Simulation summary

Calculations on Sc on InP(001) with r²SCAN yield an interface energy of -3.01 J/m².
Calculations on Rh2Ge on InGaAs2(001) with r²SCAN yield an interface energy of 0.828 J/m².